DFT results

* NbRu5 (Cmmm): PET-OMat-S (machine-learned potential) lowest optical phonon at the zone centre (negative if imaginary) 102.3 cm⁻¹
* TlCdCrCl₆ (P312): GGA-PBEsol lowest optical phonon at the zone centre (negative if imaginary) 31.54 cm⁻¹
* MnFeNi2 (R3m): GGA-PBEsol (remark: doubtful) lowest optical phonon at the zone centre (negative if imaginary) 114.1 cm⁻¹
* Ru₂Pt₃ (R-3m): MACE-MPA-0 (machine-learned potential) lowest optical phonon at the zone centre (negative if imaginary) 50.09 cm⁻¹
* BaCaZn (P4/nmm): GGA-PBEsol lowest optical phonon at the zone centre (negative if imaginary) 33.19 cm⁻¹
* ScPtIn₂ (I4/mmm): GGA-PBEsol lowest optical phonon at the zone centre (negative if imaginary) 38.37 cm⁻¹
* Pd4AuIn (C2/m): PET-MAD-S 1.6 (machine-learned potential) lowest optical phonon at the zone centre (negative if imaginary) 91.94 cm⁻¹
* Hf₂CrRh (P4/mmm): MACE-MPA-0 (machine-learned potential) lowest optical phonon at the zone centre (negative if imaginary) 74.97 cm⁻¹
* Ti2V2Mn (I4/mmm): MACE-MPA-0 (machine-learned potential) lowest optical phonon at the zone centre (negative if imaginary) 90.45 cm⁻¹
* Co₄Ni₅ (I4/mmm): GGA-PBEsol lowest optical phonon at the zone centre (negative if imaginary) 187.2 cm⁻¹
* Cd4ZnSe2Te3 (R3m): GGA-PBEsol lowest optical phonon at the zone centre (negative if imaginary) 21.11 cm⁻¹
* Mn₃Ge₂ (R-3m): GGA-PBEsol lowest optical phonon at the zone centre (negative if imaginary) 124.9 cm⁻¹
* LiZrRhPb (F-43m): PET-OMat-S (machine-learned potential) lowest optical phonon at the zone centre (negative if imaginary) 141.6 cm⁻¹
* Zn₂SnSiAs₄ (I-42m): GGA-PBEsol lowest optical phonon at the zone centre (negative if imaginary) 63.55 cm⁻¹
* InSbSnS (R3m): GGA-PBEsol lowest optical phonon at the zone centre (negative if imaginary) 48.06 cm⁻¹
* SrSiO₃ (Pna2₁): rigid-ion Morse (force field) lowest optical phonon at the zone centre (negative if imaginary) 14.14 cm⁻¹